Calculated properties

- B7N4As3 (I-4m2): HSE06 theoretical band gap Eg 0.8 eV